Simulation summary

r2SCAN+rVV10 predicts that the reaction N-H* + Ru(cymene)(chd) → N-Ru(cymene)(chd·H)* (Ru(cymene)(chd) = (1,3-cyclohexadiene)(p-cymene)ruthenium) at a full inhibitor layer of acetic acid (bound by AcOH + NH2* → C2H3O2* + NH3; 4.3 per nm²), less one molecule per cell, on amorphous Si3N4, surface groups: 4.3 NH2/nm² + 4.3 NH/nm² (supercell area of 1.16 nm²) (remark: a spectator ligand has slipped on or left its metal; an unconfirmed saddle; one patch of a glass that a learned potential made; the slab has a lower form) has a q_Bader of the reacting N atom at the transition state of -1.93 e, a q_Bader of the reacting H atom at the transition state of 0.15 e, a q_Bader of the reacting Ru atom at the transition state of 0.64 e and a q_Bader of the reacting C atom at the transition state of -0.09 e.